{"formula": "Sc3BiO6", "sg": "#146", "case": "neutral Sc vacancy defect (site 1 of 3), calculated in a cell of 40 atoms", "xc": "PW91", "net spin magnetisation per cell [Bohr magnetons]": 0.952, "maximum site-projected spin moment [Bohr magnetons]": 0.072}
{"formula": "macedonite (PbTiO3)", "xc": "GGA-PBEsol", "cell parameter a [angstrom]": 3.875, "c-axis lattice parameter [angstrom]": 4.191, "experimental value": "a = 3.902, c = 4.147 Å (tetragonal)"}
{"formula": "GaSb", "case": "(110) facet, 8.8 Å thick layer", "xc": "PBE+D3(BJ)", "remark": "doubtful: it includes the strain energy of another functional's geometry", "surface energy per unit area [J/m^2]": 0.65}
{"formula": "S", "sg": "#221", "case": "(001) facet, 20.3 Å thick layer", "xc": "r²SCAN", "remark": "doubtful: the cells may differ in a second way, such as a distortion that only some of them made, so their differences needn't come from the stated change", "vacuum work function [eV]": 5.67, "experimental value": "S (Fddd): work function 5.4 eV"}
{"formula": "W4Se5Te3", "sg": "Pm", "case": "neutral Se vacancy (site 1 of 5), 24-atom cell", "xc": "rev-vdW-DF2", "average displacement of first-nearest-neighbor atoms away from the defect site [angstrom]": -0.096, "maximum host-atom displacement [angstrom]": 0.127}
{"formula": "epsilon-TiO", "case": "(10-10) facet, 15.6 Å thick layer", "xc": "PBE+rVV10L+U", "electronic density of states near the Fermi level (within about 0.2 eV) [states/eV per atom]": 0.262}
{"formula": "vacancy-ordered double perovskite Cs2SnBr6", "sg": "Fm-3m", "case": "(111) surface, 12.5 Å film", "xc": "RPBE", "remark": "doubtful: it includes the strain energy of another functional's geometry", "surface energy per unit area [J/m^2]": 0.02}
{"formula": "WReO6", "sg": "P4/mmm", "case": "neutral O vacancy (next to 2 W), 32-atom cell", "xc": "GGA-PBE", "average displacement of first-nearest-neighbor atoms away from the defect site [angstrom]": 0.090, "maximum host-atom displacement [angstrom]": 0.148}
{"formula": "Y2Ni2Al", "sg": "#71", "case": "(100) facet, 8.3 Å thick layer", "xc": "AM05", "electronic density of states near the Fermi level (within about 0.2 eV) [states/eV per atom]": 0.874}
{"formula": "GeSi2N4", "sg": "#11", "case": "(010) facet, 4.4 Å thick layer", "xc": "GGA-PBEsol", "nearest-neighbor distance averaged over all atoms [angstrom]": 1.709, "slab thickness between the outermost nuclei [angstrom]": 3.680, "shortest interatomic contact [angstrom]": 1.621}
{"formula": "GaBAs2", "sg": "Pmn21", "xc": "GGA-PBE", "volume per atom [Å³/atom]": 18.4}
{"formula": "B2 KCl", "sg": "#221", "case": "(110) facet, 10.6 Å thick layer", "xc": "PET-OMAD-S (machine-learned potential)", "surface energy per unit area [J/m^2]": 0.21, "experimental value": "KCl (Fm-3m): surface energy 0.11 J/m² (298 K)"}